Simulation summary

formula & case & theory & remark & k_t² [%] \\
\hline
Mg/Sn co-substituted wurtzite GaN with cation-site fractions of 16.7% Mg and 16.7% Sn & fully relaxed Ga₃₂Mg₈Sn₈N₄₈ supercell, one special quasi-random structure & r2SCAN+rVV10 & not checked against measurements & 3.6 \\
wurtzite ZnS with 33.3% Cd on the cation sublattice & fully relaxed Zn₃₂Cd₁₆S₄₈ supercell, one special quasi-random structure & DFT (r2SCAN) & not checked against measurements & 0.8 \\